Calculated properties

According to optB88-vdW, FeCoPt2 [P4/mmm] (remark: doubtful: it includes the strain energy of another functional's geometry) has a ΔHf of -0.12 eV atom⁻¹.
At the PBE level, Rh5CoNiB3 [Cm] shows a ΔHf of -0.24 eV atom⁻¹.
According to r2SCAN, tetragonal ordered Sn0.0625Ge0.0625Si0.875 [P-4m2, tetragonal] has a ΔHf of 0.05 eV atom⁻¹.
At the rev-vdW-DF2 level, trigonal TaReS3Te [P3m1, trigonal] shows a ΔHf of -0.67 eV atom⁻¹.